DFT results

a collision-limit estimate on PBE0-D3(BJ) gives the gas-phase reaction Si(NHiPr)(OMe)3 → Si(OMe)3 + NHiPr (remark: not checked against measurements) a maximum possible log10 k∞ at 200 °C, k∞ in s⁻¹ of -28.0, a maximum possible log10 k∞ at 300 °C, k∞ in s⁻¹ of -19.5 and a maximum possible log10 k∞ at 400 °C, k∞ in s⁻¹ of -13.6. a collision-limit estimate on r2SCAN-D4//PBE0-D3(BJ) predicts that the gas-phase reaction RuO4 → RuO3 + O (remark: not checked against measurements) has a maximum possible log10 k∞ at 200 °C, k∞ in s⁻¹ of -31.5, a maximum possible log10 k∞ at 300 °C, k∞ in s⁻¹ of -22.8 and a maximum possible log10 k∞ at 400 °C, k∞ in s⁻¹ of -16.7. a collision-limit estimate on r2SCAN-D4//PBE0-D3(BJ) predicts that the gas-phase reaction AlCl2(NiPr2) → AlCl2 + NiPr2 (remark: not checked against measurements) has a maximum possible log10 k∞ at 200 °C, k∞ in s⁻¹ of -18.5, a maximum possible log10 k∞ at 300 °C, k∞ in s⁻¹ of -11.7 and a maximum possible log10 k∞ at 400 °C, k∞ in s⁻¹ of -7.0. a collision-limit estimate on ωB97M-V//PBE0-D3(BJ) gives the gas-phase reaction CI → C + I (remark: not checked against measurements) a maximum possible log10 k∞ at 200 °C, k∞ in s⁻¹ of -12.5, a maximum possible log10 k∞ at 300 °C, k∞ in s⁻¹ of -7.7 and a maximum possible log10 k∞ at 400 °C, k∞ in s⁻¹ of -4.3.